First-principles data

InGaZnO4 (amorphous, low density, 5.24 g/cm³), Ga atom (bonded to 4 O at 1.83 to 1.87 Å), pristine structure from quench run 2 by LAK on r2SCAN geometries (remark: such values missed their lab check; a learned potential made the glass) => gallium-71 quadrupolar coupling C_Q 12.0 MHz
amorphous In-Ga-Zn oxide (In:Ga:Zn = 1:3:2), Ga atom (with a share of the trapped electrons; neighbours O at 1.90, 1.92 and 1.93 Å; nearest metal Ga at 2.57 Å; 1.55 Å from the defect) at an O vacancy (charge 0; the missing O was bonded to 2 Ga and 1 Zn; nearest metals Ga at 1.5 Å, Ga at 1.8 Å, Zn at 2.7 Å, Ga at 3.4 Å and Zn at 3.5 Å) by r2SCAN (remark: such values missed their lab check; a learned potential made the glass) => gallium-71 quadrupolar coupling C_Q -15.1 MHz, quadrupolar asymmetry parameter ηQ 0.48
amorphous form of Ga2O3, Ga atom (bonded to 4 O; 3.22 Å from the defect) at an O vacancy (charge 0; the missing O was bonded to 3 Ga; nearest metals Ga at 1.3 Å, Ga at 1.8 Å, Ga at 1.9 Å, Ga at 3.2 Å and Ga at 3.4 Å) by HSE06 on r2SCAN geometries (remark: such values missed their lab check; a learned potential made the glass; includes a lasting rearrangement of the glass) => gallium-71 quadrupolar coupling C_Q 17.4 MHz
amorphous indium gallium zinc oxide with an atomic ratio of In:Ga:Zn = 2:1:1, Ga atom (bonded to 4 O; 3.83 Å from the defect) at an O vacancy holding one H (charge +1; as H on metal; the missing O was bonded to 2 In and 2 Zn; nearest metals Zn at 2.0 Å, In at 2.2 Å, In at 2.2 Å, Zn at 2.5 Å and Zn at 3.5 Å) by r2SCAN (remark: such values missed their lab check; a learned potential made the glass) => gallium-71 quadrupolar coupling C_Q -19.7 MHz, quadrupolar asymmetry parameter ηQ 0.87